Within HSE06+rVV10 on r2SCAN+rVV10 geometries, one Ir atom on substrate-free monolayer 1H-MoS₂ with an isolated O_S point defect in the top S sublayer (remark: the same calculation in r2SCAN+rVV10 missed its lab check) is found to have a saddle-point energy for permeation relative to the free atom of -0.41 eV and a transition-state energy for passing through the sheet, relative to an adatom on the pristine sheet of 2.61 eV.